- ScAu₄Zn₂Al (space group R3̄m): DFT-r2SCAN absorptive part of the interband relative permittivity at 3 eV 11, absorptive part of the interband relative permittivity at 5 eV 5.0
- Ga₂SbP (space group P4̄m2): r²SCAN+rVV10 conduction-band effective mass 0.12 m0
- Y₃ScIr₈ (space group R3m): DFT-r2SCAN reflectance dip wavelength 740 nm, reflectance R(λ_dip) 61 %
- Nb₂CoPd (space group P4/mmm): DFT-r2SCAN relative change in magnetic moment per unit volumetric strain, (dM/M)/(dV/V) 1.46, bulk modulus B 191 GPa
- Ca3Cu2Zn2P4 (space group P-3m1): DFT-r2SCAN Cu–P nearest-neighbor distance 2.32 angstrom, Zn–P nearest-neighbor distance 2.42 angstrom, Ca–P nearest-neighbor distance 2.93 angstrom
- Li₂SbSe₃ (space group C2/m): DFT-r2SCAN density of states at the Fermi level 0.28 per eV per atom
- La2Ni4RhGe3 (space group P-4m2): DFT-r2SCAN shear modulus G 36.0 GPa, Young's modulus 98.8 GPa, Poisson's ratio σ 0.37, ρ 8.16 g/cc, bulk modulus B 127 GPa, Ranganathan–Ostoja-Starzewski anisotropy index 0.81
- C32H26N2O12 (space group P-1): r²SCAN+rVV10 nitrogen 2p occupation number per atom 4.1, centroid of the occupied N 2p PDOS (E_VBM = 0) -5.30 eV